formula	space group	system	theory	energy relative to the unstrained cell [meV/atom]	mean in-plane stress, positive in tension [GPa]
Sc5AlIn2N8	P2	-0.75% (001) biaxial strain	SevenNet-0 (machine-learned potential)	1.628	-3.061